Computed values

1. beta-Si3N4 in P63/m, started as P63: GGA-PBE (remark: doubtful: it includes the strain energy of another functional's geometry) energy relative to the P63/m phase -0.66 meV atom⁻¹